Task: estimate the BEEF-vdW result for SnSi4Ge2C (space group Cm).
Answer: computed bandgap 0.0 eV